First-principles data

Crystal & Space group & Case & Theory & Result \\
\hline
TiAsS & Immm & - & r2SCAN+rVV10 & formation energy -1.1 eV/atom \\
TaZnAl & Cmcm & - & r2SCAN & volume 15 Å³/atom \\
orthorhombic CsAuSb & Cmcm & - & r2SCAN & volume 39 Å³/atom \\
monoclinic Cu$_{2}$NiO$_{4}$ & P2/m & - & r2SCAN & largest atomic moment 0.73 μB; magnetisation 0.00 T; size of the spin polarisation at Fermi level 74 % \\
Pd2MnGa & I4/mmm & - & r2SCAN & bulk modulus 152 GPa \\
cubic RbI$_{2}$Br & P2$_{1}$3 & - & r2SCAN+rVV10 & density 4.22 g/cm³; energy above competing phases 27 meV/atom; cohesive energy 2.29 eV/atom \\
trigonal Mg$_{2}$CdBi$_{2}$ & P3m1 & - & r2SCAN & density 6.81 g/cm³; energy above competing phases 18 meV/atom; cohesive energy 2.01 eV/atom; states at Fermi level 0.10 per eV per atom \\
monoclinic NaLu$_{5}$C$_{2}$O$_{4}$ & C2/m & ion: Na, by: vacancy & the learned potential PET-MAD (on structures that it relaxed and DFT didn't) & migration barrier for Na by vacancies, by a learned potential 1.26 eV \\
orthorhombic CCl$_{2}$F$_{2}$ & Fdd2 & - & r2SCAN+rVV10 & volume 19 Å³/atom \\
cubic Rb$_{2}$HgMnCl$_{6}$ & Fm$\bar{3}$m & - & r2SCAN & density 3.87 g/cm³; energy above competing phases 20 meV/atom; cohesive energy 2.94 eV/atom \\
orthorhombic PdBi$_{2}$ & Cmce & - & r2SCAN & net magnetic moment 0.0 μB/atom \\
monoclinic Cd$_{3}$Cr$_{2}$O$_{6}$ & C2/m & - & r2SCAN+U & formation energy -1.7 eV/atom \\
rock-salt YbO & - & - & r2SCAN & formation energy -3.2 eV/atom \\
rhombohedral RbN$_{3}$ & R$\bar{3}$m & - & r2SCAN & net magnetic moment 0.0 μB/atom \\
tetragonal Rb$_{3}$CrO$_{4}$ & I$\bar{4}$2m & - & PBE & formation energy -1.8 eV/atom \\
orthorhombic LiBaPrTe$_{3}$ & Cmcm & - & PBE & density 5.35 g/cm³; energy above competing phases -13 meV/atom \\